First-principles data

Within HSE06, Ca on Al's site next to Ga on Al's site in wurtzite AlN (P63mc) (charge 0, spin 1/2, about C1 symmetry, nucleus: Al with 4 N at 1.86 to 1.90 Å, 1.9 Å from the atom with the most spin) (remark: the isotropic part lacks core polarization) is found to have an isotropic ²⁷Al hyperfine coupling a of -27.5 MHz and an axial ²⁷Al hyperfine coupling b (A∥ = a + 2b) of 0.84 MHz.
The Rh_Al defect in sapphire (Al2O3) (charge -3, spin 1/2, about C1 symmetry, nucleus: Al with 6 O at 1.77 to 2.04 Å, 3.02 Å from the atom with the most spin) was studied in r2SCAN on HSE06 geometries (remark: this charge is never the stable one; the isotropic part lacks core polarization), where its isotropic ²⁷Al hyperfine coupling a equals 6.69 MHz and its axial ²⁷Al hyperfine coupling b (A∥ = a + 2b) equals 0.80 MHz.
The (Al_Hf–F_O) defect complex in HfO4Zr (Pc) (polar orthorhombic phase, Hf and Zr in alternate (001) planes, charge -1, spin 1/2, on the O site with 2 Hf and 1 Zr at a mean 2.11 Å, about C1 symmetry, nucleus: Al with 5 O at 1.89 to 2.00 Å and 1 F at 1.93 Å, part of the defect, 4.05 Å from the atom with the most spin) was studied in PBEsol on HSE06 geometries (remark: the isotropic part lacks core polarization), where its isotropic ²⁷Al hyperfine coupling a equals 0.83 MHz and its axial ²⁷Al hyperfine coupling b (A∥ = a + 2b) equals 0.18 MHz.
The (Al_Zr–Al_Zr) defect complex in monoclinic O2Zr (charge -1, spin 1/2, about C1 symmetry, nucleus: Al with 6 O at 1.88 to 2.01 Å, part of the defect, 1.92 Å from the atom with the most spin) was studied in DD-PBE0 on HSE06 geometries (remark: this charge is never the stable one; the isotropic part lacks core polarization), where its isotropic ²⁷Al hyperfine coupling a equals -20.5 MHz and its axial ²⁷Al hyperfine coupling b (A∥ = a + 2b) equals 1.05 MHz.